Calculated properties

Q: What does r2SCAN give for CoNb3Sb (P2_1/m)?
A: The B_0 is 156 GPa.

Task: estimate the PET-MAD-S 1.6 (machine-learned potential) result for Sn2Ir2Ba (I4/mmm).
Answer: B_0 74 GPa

Task: estimate the PBEsol result for RbNaMgCdBi2 (Pmm2).
Answer: B_0 17 GPa

Task: estimate the MEAM (force field) result for Co3Pd (P63/mmc).
Answer: B_0 269 GPa

Q: What does MACE-MPA-0 (machine-learned potential) give for YNi2In (R-3m)?
A: The B_0 is 63 GPa.

Q: What does LDA give for KHI2 (I4/mcm)?
A: The B_0 is 16 GPa.

Q: What does PBEsol give for Y4SrSe5 (R-3m)?
A: The B_0 is 76 GPa.

Q: What does SevenNet-0 (machine-learned potential) give for Mo4V (R-3m)?
A: The B_0 is 249 GPa.

Task: estimate the PET-OMat-S (machine-learned potential) result for V2Nb2C3Si (P3m1).
Answer: B_0 229 GPa

Task: estimate the SOGGA result for InKCl3 (R-3).
Answer: B_0 19 GPa

Task: estimate the PET-OMAD-S (machine-learned potential) result for InZnLaCa (F-43m).
Answer: B_0 46 GPa

Q: What does PBEsol give for Ga3NPSb (P3m1)?
A: The B_0 is 76 GPa.